DFT results

r2SCAN predicts that a dilute Sn impurity in Ti3P-type Ta3Si has a heat of solution of Sn on Si's site of 0.70 eV, a heat of solution of Sn on Si's site at saturation of 1.06 eV, a change of volume by one atom of Sn on Si's site of 9.6 Å³ and a binding energy of Sn on Si's site with a vacancy of 0.16 eV.